Simulation summary

rhombohedral Ni3Se2 (10-11)/tetragonal InGaP2 (100) [zincblende (110)]; r2SCAN+rVV10; shortest distance across 2.20 Å; interface dipole 0.06 eV
tetragonal PaAs2 (001)/cubic SrS (100); r2SCAN+rVV10; shortest distance across 3.19 Å; interface dipole 0.73 eV
CsCl-type TbMg (110)/tetragonal InGaSb2 (100) [zincblende (110)]; r2SCAN+rVV10; shortest distance across 2.76 Å; interface dipole -0.72 eV
Cmcm BaPd(111) on Pbcn MgNb2O6(100); r2SCAN+rVV10; shortest distance across 2.53 Å; interface dipole 0.08 eV
trigonal Sb2Te (0001)/trigonal Ge2Sb2Te5 (0001); r2SCAN+rVV10; shortest distance across 3.57 Å; interface dipole -0.12 eV
orthorhombic Nb2B3 (010)/cubic CrN (100); r2SCAN+rVV10; shortest distance across 2.06 Å; interface dipole 0.65 eV
cubic Ir (111)/wurtzite-derived Zn2PN3 (100); r2SCAN+rVV10; shortest distance across 2.20 Å; interface dipole 1.38 eV
cubic C (110)/sillenite-type Bi12SiO20 (110); r2SCAN+rVV10; shortest distance across 1.35 Å
Im-3m Li(100) on R-3c FeBO3(10-14); r2SCAN+rVV10; shortest distance across 1.72 Å; interface dipole -2.69 eV
face-centered cubic Au (111)/orthorhombic SrCaGe (100); r2SCAN+rVV10; shortest distance across 2.38 Å; interface dipole 2.93 eV
tetragonal NbP (101)/trigonal La2O2Se (01-11); r2SCAN+rVV10; shortest distance across 2.11 Å; interface dipole 1.59 eV
orthorhombic Ni3B (011)/tetragonal Ba3SiO5 (112); r2SCAN+rVV10; shortest distance across 1.86 Å; interface dipole 2.92 eV
cubic ScAl3 (110)/monoclinic PaOBr3 (001); r2SCAN+rVV10; shortest distance across 2.57 Å; interface dipole -1.78 eV
rhombohedral MoB2 (10-14)/tetragonal AlGaAs2 (100) [zincblende (110)]; r2SCAN+rVV10; shortest distance across 2.11 Å; interface dipole 0.33 eV
rock-salt NbN (100)/tetragonal AgAlSe2 (101); r2SCAN+rVV10; shortest distance across 1.86 Å; interface dipole -1.42 eV
R-3m Y2C(0001) on Pnma GeSe(100); r2SCAN+rVV10; shortest distance across 2.83 Å; interface dipole 0.05 eV